Formula, System, Functional, Remark, Result
"thermal ALD of Mo on Mo(110) from MoF5, then H2O", "doses: 10 Pa for 2 s then 100 Pa for 10 s, with 5 s purges", a mean-field microkinetic model on optB88-vdW//rev-vdW-DF2 (worse than guessing on published processes), "this model missed its lab check; saturation is unsure, as dense layers rebuild the surface; no growth of Mo, with solid MoO2 favoured; that may be false, as this functional puts deposition too far uphill", net growth per cycle (GPC) of Mo at 200 °C 0.00 atoms/nm²; net growth per cycle (GPC) of Mo at 300 °C 0.00 atoms/nm²; net growth per cycle (GPC) of Mo at 400 °C 0.00 atoms/nm²
"thermally activated (plasma-free) ALD of Mo₃Si on Mo₃Si(110) with Si termination, exposures in the order MoI₄, Si₂Cl₆, H₂", "doses: 10 Pa for 2 s then 100 Pa for 10 s then 100 Pa for 10 s, with 5 s purges", a mean-field microkinetic model on r²SCAN+rVV10//rev-vdW-DF2 (worse than guessing on published processes), this model missed its lab check; growth from the precursor alone may be false; self-limited growth; the amount may depend on the film's assumed reach, net growth per cycle (GPC) of Mo at 200 °C 1.2 atoms/nm²; net growth per cycle (GPC) of Si at 200 °C 0.60 atoms/nm²
"MoSi₂ thermal ALD with alternating Mo(PF₃)₆ and SiH₃CH₃ pulses, Mo(PF₃)₆ first, on Si-terminated tetragonal MoSi₂(112)", "doses: 10 Pa for 2 s then 100 Pa for 10 s, with 5 s purges", a mean-field microkinetic model on optB88-vdW//rev-vdW-DF2 (worse than guessing on published processes), "this model missed its lab check; saturation is unsure, as dense layers rebuild the surface; no growth of MoSi2, with solid C favoured; that may be false, as this functional puts deposition too far uphill; not yet steady", net growth per cycle (GPC) of Mo at 300 °C 0.00 atoms/nm²; net growth per cycle (GPC) of Si at 300 °C 0.00 atoms/nm²